With r2SCAN+rVV10, we obtain for the reaction Cl* + MoO2Cl2 → MoO2Cl3* (bound by one of its O in the place of that Cl) on m-HfO₂(1̄11) with surface chlorine in both bridging (6.9 nm⁻²) and terminal (2.3 nm⁻²) positions (1.31 nm² periodic slab model) (remark: includes the strain of a crowded layer) a d_Mo-Cl (new bond, product state) of 2.30 Å and a d_O-Hf (new bond, product state) of 2.07 Å.